Task: estimate the HSE06 on r2SCAN geometries result for an In atom (bonded to 4 O; 2.66 Å from the defect) at an O vacancy holding two H (charge +2; as one H on metal and a hydroxyl; the missing O was bonded to 1 In and 3 Zn; nearest metals Zn at 1.9 Å, In at 1.9 Å, Zn at 2.0 Å, Zn at 3.1 Å and Zn at 3.2 Å) in a-InGaZnO₄ (low density, 4.75 g/cc) (remark: such values missed their lab check, which had only other elements; a learned potential made the glass).
Answer: ¹¹⁵In quadrupole coupling C_Q (eQV_zz/h) -249 MHz